## amorphous SiO<sub>2</sub> with 4.1 OH/nm², reaction MoF6 → MoF5* + F* at a full inhibitor layer of butylphosphonic acid (bound by BuPO3H2 + OH* → PC4H10O3* + H2O; 3.4 per nm²), less one molecule per cell,, 1.45 nm² cell, gas at 10 Pa
transition-state theory on HSE06-D3(BJ)//r2SCAN+rVV10 results
remark: not checked against measurements; an unconfirmed saddle; one patch of a glass that a learned potential made; the slab has a lower form; with estimated vibrations
log10 of the rate constant of the reaction from the adsorbed state in s⁻¹ (400 °C): 0.4

## amorphous Si<sub>3</sub>N<sub>4</sub> film surface with NH<sub>2</sub> and NH site densities of 4.3 and 4.3 nm⁻², respectively, reaction N-H* + Ru(tmm)(CO)3 → N-Ru(CO)3(tmm·H)* (Ru(tmm)(CO)3 = tricarbonyl(trimethylenemethane)ruthenium) at a full inhibitor layer of butanoic acid (bound by nPrCOOH + NH2* → C4H7O2* + NH3; 4.3 per nm²), 1.16 nm² cell, gas at 10 Pa
transition-state theory on HSE06-D3(BJ)//r2SCAN+rVV10 results
remark: not checked against measurements; from a constrained structure, not a true saddle; its edge-sharing tetrahedra may be unusually reactive; one patch of a glass that a learned potential made; the slab has a lower form; the true top may be higher; with estimated vibrations
log10 of the rate constant of the reaction from the adsorbed state in s⁻¹ (250 °C): -13.0

## amorphous HfO<sub>2</sub> with 6.7 OH/nm², reaction Ru(tmm)(CO)3 → Ru(tmm)(CO)2* + CO (Ru(tmm)(CO)3 = tricarbonyl(trimethylenemethane)ruthenium) at a full inhibitor layer of acetic acid (bound by AcOH + OH* → C2H3O2* + H2O; 6.7 per nm²), less one molecule per cell,, 1.19 nm² cell, gas at 10 Pa
transition-state theory on ωB97M-V//r2SCAN+rVV10 results
remark: not checked against measurements; a surface atom is drawn up, over an unknown barrier; from a constrained structure, not a true saddle; one patch of a glass that a learned potential made; with estimated vibrations
log10 of the rate constant of the reaction from the adsorbed state in s⁻¹ (250 °C): -34.8